DFT results

Calculations on the reaction Cl* + H* → HCl(g) (recombinative desorption) at the two atoms of one dimer (Si-Cl and Ge-H) on otherwise Cl-saturated Si(001)(2×1) (2.36 nm² simulation cell) with HSE06-D3(BJ)//r2SCAN+rVV10 (remark: not checked against measurements) yield a ΔE to the non-interacting products (reaction energy) of 2.60 eV, a reaction energy to the adsorbed products, before desorption of 1.95 eV and a desorption energy of the gaseous product of 0.65 eV.
Calculations on CH3CH2CH2CH(ads) → CH3CH2CH2C(ads) + H(ads) on the Mo(110) surface with optB88-vdW//rev-vdW-DF2 (remark: not checked against measurements) yield a reaction energy at infinite separation of the adsorbed species of -0.69 eV.